First-principles data

With r2SCAN, we obtain for Ge12 In1 Si8 Sn11 in Cm an a-axis lattice constant of 14.57 Å, a b lattice parameter of 8.345 Å and a c lattice constant of 14.74 Å.
Calculations on Au1 Ba2 Ga3 Ge4 in P-4m2 with r2SCAN yield an a-axis lattice constant of 4.724 Å and a c lattice constant of 10.24 Å.
With PBEsol, we obtain for Cr substituting for Fe in MgFe2Pd9 in P4/mmm (1 in 8) an a-axis lattice constant of 3.853 Å, a c lattice constant of 11.55 Å, a mean distance between the dopant and its 12 nearest neighbours of 2.713 Å and a change in average atomic volume of 0.127 %.
With r2SCAN, we obtain for Ba4PbSn3O12 in Im-3m an a-axis lattice constant of 8.341 Å.